Mn1 Ni1 Sn1 (No. 194); r2SCAN-L; density of states within about 0.2 eV of the Fermi energy 0.600 states/eV per atom; electron spin polarization in an energy window around EF -38.42 %; largest single-site spin moment (m_max) 3.401 μB
Cu2 Fe2 O5 S2 Sr3 (No. 139), -2% equibiaxial strain in (001); r2SCAN; lattice strain perpendicular to the (001) planes 1.802 %
Mn3Al5 (P4/mmm); PBEsol; lowest zone-centre optic mode frequency (negative when imaginary) 138.3 cm^-1
TiCo5 (F-43m), +2.25% biaxial strain in the (001) plane; MACE-MPA-0 (machine-learned potential); energy relative to the unstrained structure 9.773 meV atom⁻¹; half-trace of the in-plane stress tensor (compression negative) 5.605 GPa
S4 Zr5 (No. 87), +1.5% equibiaxial strain in (001); LAK; density of states within about 0.2 eV of the Fermi energy 0.684 states/eV per atom
Ge4 Hf2 Ti1 Zr3 (No. 38); r2SCAN+rVV10; volume 18.5 Å³/atom
Cr1 Hf4 N5 (No. 166); PBEsol+DMFT; largest paramagnetic-state d-shell local moment at long times 2.213 μB; max. d-shell μ_inst 2.612 μB
FePd2Ni5 (I4/mmm), at 6 GPa; PBEsol; net spin moment 0.79 Bohr magnetons per atom
Br2 Fr3 H1 (No. 164); HSEsol; lowest zone-centre optic mode frequency (negative when imaginary) 26.85 cm^-1
C6H16Cu2N2O12 (No. 2), at p = 1 GPa; HSE06+D3(BJ); lowest zone-centre optic mode frequency (negative when imaginary) 48.31 cm^-1
W5Ta4Co (P4/mmm); SOGGA11; density of states within about 0.2 eV of the Fermi energy 0.719 states/eV per atom; electron spin polarization in an energy window around EF -5.57 %; largest single-site spin moment (m_max) 0.971 μB
RbNCO (R3m); PET-MAD-S 1.6 (machine-learned potential) (remark: without LO-TO splitting); highest optical phonon frequency at Γ 2178 cm^-1